Calculated properties

Formula  Functional  Remark  d(Br_ads–Mo_surf), shortest [Å]  d(Si_ads–Mo_surf), shortest [Å]  d(H_ads–Mo_surf), shortest [Å]  Adsorbate Br–Si bond length [Å]  Adsorbate Si–H bond length [Å]
SiH2Br2_ads on molybdenum (110)  rev-vdW-DF2  some starts fell apart, so it may be short-lived  2.94  2.46  1.84  2.35  1.72